{"formula": "K3In2I5", "sg": "I4/mmm", "xc": "r²SCAN", "mean electron mass [m_e]": 0.34}
{"formula": "RbNaZnO2", "sg": "#107", "xc": "PBEsol", "mean electron mass [m_e]": 0.52}
{"formula": "ThTeF2", "sg": "#59", "xc": "PBEsol", "remark": "doubtful", "mean electron mass [m_e]": 1.78}
{"formula": "SrCaPb2TeSe3", "sg": "Pm", "xc": "mBJ", "mean electron mass [m_e]": 0.30}
{"formula": "Cs2AuAs", "sg": "#63", "xc": "PBEsol+D3+SOC", "mean electron mass [m_e]": 0.43}
{"formula": "SbAsSe3", "sg": "#12", "xc": "r²SCAN+D3(BJ)", "mean electron mass [m_e]": 0.18}
{"formula": "Li2SnGeSe4", "sg": "#8", "xc": "r²SCAN", "mean electron mass [m_e]": 0.44}
{"formula": "BaMg3O4", "sg": "#65", "xc": "vdW-DF-cx", "mean electron mass [m_e]": 0.28}